Compound	Space group	Case	Theory	Remark	Result	observed
CdZnSn2O6	R3, #146	ordering with R3 symmetry, 23% of pairs unlike	PBEsol0	doubtful: it includes the strain energy of another functional's geometry	E − E(R3 order, 46% unlike pairs) 77.64 meV atom⁻¹	-
WVS4	P-6m2, #187	-	LDA	-	DOS within ~0.2 eV of EF 0.507 states/eV per atom; highest spin magnetic moment among all atomic sites 0.000 Bohr magnetons	-
ordered Ga0.5Al0.5N	Pmn21, #31	-	HSE06@PBE	-	theoretical electronic band gap 4.03 eV	-
La2AlLuO6	Pm	-	SevenNet-0 (machine-learned potential)	-	lowest optical-branch frequency at the BZ center (negative for an imaginary mode) 64.13 1/cm	-
Cd2SeSO8	Amm2, #38	biaxial ε∥ = +0.8%, (001) plane	PBE+D3(BJ)	-	orientationally averaged effective hole mass (harmonic average) 1.776 m0; strain energy 0.718 meV atom⁻¹; average of the two in-plane principal stresses (tension taken as positive) 1.015 GPa	-
AgZn3	P-6m2, #187	(0001) plane strained biaxially by +3.6%, remaining dimensions unchanged	r²SCAN	-	theoretical electronic band gap 0.00 eV	unstrained Ag0.25Zn0.75 (alloy, P63/mmc): band gap = 0 eV (a metal, no gap)
Pb2ZrTiO6	Amm2	-	SevenNet-l3i5+D3(BJ) (machine-learned potential)	-	E_form -2.42 eV per atom	-
Zr2CN	P4/mmm, #123	uniaxially strained by -1.5% along [001]	LDA	-	lowest optical-branch frequency at the BZ center (negative for an imaginary mode) 224.4 1/cm	-